DFT results

| Formula | Case | Method | Remark | Quadrupole coupling C_Q of ¹¹⁵In [MHz] |
|---|---|---|---|---|
| amorphous InGaZnO4 of low density (5.53 g/cm³) | In atom (bonded to 5 O; 3.46 Å from the defect) at interstitial H (charge -1; as H on metal; nearest metals In at 1.8 Å, In at 2.1 Å, Zn at 2.9 Å, In at 3.4 Å and In at 3.5 Å) | LAK on r²SCAN geometries | such values missed their lab check, which had only other elements; a learned potential made the glass; usually not the lowest form at this charge | -129 |